Task: estimate the DFT-PBEsol result for the band of the skeletal bend at CH bonded to two C and Hf (the lower in wavenumber of 2 such; 2 modes per cell) at the reacting site before the step O-Hf(C5H5)(NMe2)2* → O-HfH(C5H5)(NMe2)* + MeN=CH2 (earlier: HfCp(NMe2)3 binds at O-H and loses NMe2 as HNMe2) on α-cristobalite SiO2(101) surface with 4.9 single silanol groups per nm² (simulation cell of 1.6 nm²) (remark: not checked against measurements).
Answer: absolute IR intensity A per cell (E-field perpendicular to the surface) 0.3 km/mol

Q: What does r²SCAN+rVV10 give for the band of the symmetric Si-O stretch of O bonded to C and Si (mixed with the Si-C stretch of CH2 bonded to C and Si; one mode per cell) at the reacting site after the step Si-H* + Si(nPr)(OMe)3 → Si-Si(nPr)(OMe)2* + MeOH on Si(100)-(2×1) with the dangling bond of each dimer atom saturated by H (simulation cell of 1.2 nm²) (remark: not checked against measurements; this method's intensities are noisy on Si and Ge, and weak ones by twofold or more; the product may have lower forms)?
A: The absolute IR intensity A per cell (E-field perpendicular to the surface) is 0.0 km/mol.